Formula	Space group	Theory	Remark	Calculated bandgap energy [eV]
MnGaNO	Pca21	HSE	not the ground state	1.64